Computed values

r2SCAN+rVV10 run on I/W(110) with 7.1 I atoms nm⁻² adsorbed on the originally clean surface, simulation cell with a 0.85 nm² cross-section parallel to the surface (remark: from a provisional projection) finished: mean ICOHP per I-W bond, added I with 3 W neighbors = -1.84 eV, mean I-W bond order (ICOBI) for added I bonded to 3 W = 0.33